Computed values

Q: What does PET-MAD-S 1.6 (machine-learned potential) give for monoclinic BaMoW$_2$Se$_3$ (P2$_1$/m)?
A: The enthalpy of formation is -0.84 eV per atom.

Task: estimate the PBEsol result for the (001) facet of monoclinic Au$_2$Pd$_3$Sn$_2$ (C2/m) (13.0 Å thin film).
Answer: DOS within ~0.2 eV of E$_F$ 0.382 states/eV per atom

Q: What does PBEsol give for a neutral Zr antisite on the Co site in trigonal Zr$_3$Co$_2$In$_3$ (P31m) (pure-element reservoirs, 24-atom supercell)?
A: The formation energy E$_f$ is 2.42 eV.

Q: What does r²SCAN give for a substitutional Y impurity at the Sr site in orthorhombic SrSnO$_3$ (Pnma) (substituted fraction x = 1/8)?
A: The lattice parameter a is 5.778 angstrom, the lattice parameter b is 8.099 angstrom, the lattice parameter c is 5.710 angstrom, the ⟨d⟩ from the doped site to its 8 NNs is 2.502 angstrom and the relative change in mean atomic volume is 0.799 %.

Q: What does MACE-MPA-0 (machine-learned potential) give for rhombohedral MgNi$_2$In$_4$ (R$\bar{3}$m)?
A: The B$_0$ is 54 GPa.

Task: estimate the PBEsol result for a neutral Nb antisite on the Rh site (next to 12 Rh) in cubic NbRh$_7$ (Fm$\bar{3}$m) (Nb-rich environment, 32 atoms per supercell).
Answer: formation energy E$_f$ -2.18 eV

Q: What does r²SCAN give for a neutral Sc vacancy in ScRhAu2 (P4/mmm) (32-atom cell, from the pure elements)?
A: The formation energy E$_f$ is 3.87 eV.

Q: What does MS1 give for a substitutional As impurity at the Al site (next to 2 Al and 10 Pt) in orthorhombic Pt$_5$Al$_3$ (Pbam) (substituted fraction x = 1/12)?
A: The DOS within ~0.4 eV of E$_F$ is 0.327 states/eV per atom.

Task: estimate the LDA result for cubic ScAl$_3$N$_4$ (P$\bar{4}$3m).
Answer: B$_0$ 187 GPa

Q: What does r²SCAN-L give for trigonal Hf$_3$PtCu$_2$Zn$_3$ (P31m)?
A: The DOS within ~0.4 eV of E$_F$ is 0.692 states/eV per atom.

Q: What does r²SCAN give for the (010) facet of orthorhombic TiCo$_6$Al$_5$ (Cmmm) (6.0 Å thin film)?
A: The DOS within ~0.2 eV of E$_F$ is 0.807 states/eV per atom.

Q: What does r²SCAN+rVV10 give for a neutral Zn vacancy (site 3 of 3) in Mg3CdZn3O7 (Cm) (28-atom cell)?
A: The total spin moment per cell is 2 Bohr magnetons and the largest on-site spin moment is 0.526 Bohr magnetons.

Task: estimate the HSE06 result for the (100) facet of tetragonal Pt$_2$CuIn (I4/mmm) (6.0 Å thin film) (remark: doubtful: the k-mesh, or the interpolation on it, may be too coarse).
Answer: workfunction 4.73 eV

Task: estimate the r²SCAN result for a substitutional Nb impurity at the Mo site (next to 8 Mo and 4 Ni) in tetragonal Mo$_9$PtNiCu (P4mm) (substituted fraction x = 1/36).
Answer: DOS within ~0.4 eV of E$_F$ 0.751 states/eV per atom

Task: estimate the PBEsol result for a (101) slab of SrNi$_4$Sn$_2$ (approx. thickness 8 Å, Pt instead of the outermost Ni).
Answer: DOS within ~0.2 eV of E$_F$ 0.711 states/eV per atom

Task: estimate the r²SCAN result for cubic CaAuAgIn (F$\bar{4}$3m).
Answer: lattice parameter a 6.981 angstrom

Task: estimate the PET-MAD-S 1.6 (machine-learned potential) result for Pb4Cd2Te5Se (C2/m) (remark: doubtful: the cell and its end members may not have kept one structure).
Answer: alloy formation enthalpy from the Immm parent compounds Pb$_2$CdSe$_3$ and Pb$_2$CdTe$_3$ 7.279 meV/atom

Q: What does mBEEF give for the (001) facet of tetragonal U$_2$RhC$_2$ (I4/mmm) (6.2 Å thin film)?
A: The total magnetic moment per atom is 0.58 μB/atom.

Q: What does HSE06 give for Sc2O (I41/amd)?
A: The calculated bandgap is 0.00 eV.

Q: What does WC give for the (010) facet of monoclinic Ba$_2$CaWO$_6$ (C2/m) (11.8 Å thin film)?
A: The CBM depth below vacuum is 2.07 eV.

Q: What does r²SCAN give for a neutral F interstitial in tetragonal Sr$_2$Zr$_2$Sb$_2$OF$_2$ (I4/mmm) (simulation box of 36 atoms)?
A: The DOS within ~0.4 eV of E$_F$ is 0.263 states/eV per atom.

Task: estimate the r²SCAN result for orthorhombic Li$_3$AgBi$_4$Zr$_2$O$_8$Se$_4$ (C222).
Answer: V/N 15.9 Å^3/atom

Task: estimate the r²SCAN+rVV10 result for Nb substituting for Bi in GeBi2Te4 (R-3m) (1 in 8).
Answer: lattice parameter a 4.326 angstrom, lattice parameter c 41.64 angstrom, ⟨d⟩ from the doped site to its 6 NNs 2.908 angstrom and relative change in mean atomic volume -1.419 %

Task: estimate the SG4 result for the (110) facet of monoclinic Pd$_2$AuSn$_4$ (C2/m) (3.7 Å thin film).
Answer: DOS within ~0.2 eV of E$_F$ 0.650 states/eV per atom